Simulation summary

DFT-r2SCAN predicts that an O atom (bonded to 3 In; 2.87 Å from the defect) at an O vacancy holding two H (charge 0; as two H on metals; the missing O was bonded to 2 In and 1 Ga; nearest metals In at 2.0 Å, Ga at 2.0 Å, In at 2.9 Å, Ga at 3.6 Å and Ga at 3.9 Å) in non-crystalline InGaZnO4 (remark: such values missed their lab check; a learned potential made the glass; includes a lasting rearrangement of the glass; the sign means little, as η is near 1) has a ¹⁷O QCC (C_Q) of -4.71 MHz and a quadrupolar asymmetry of 0.92.
DFT-r2SCAN predicts that an O atom (bonded to 3 In; to 3 In and 1 Ga without the defect; 3.67 Å from the defect) at interstitial H (charge -1; as a hydroxyl; nearest metals In at 2.5 Å, Zn at 2.6 Å, In at 2.7 Å, In at 2.7 Å and In at 3.0 Å) in amorphous 4:1:1 indium-gallium-zinc oxide (remark: such values missed their lab check; a learned potential made the glass; it may ionize in a larger cell; metals trap two of the electrons, and in HSE06 such forms are almost never as stable as charge +1) has a ¹⁷O QCC (C_Q) of 5.11 MHz and a quadrupolar asymmetry of 0.58.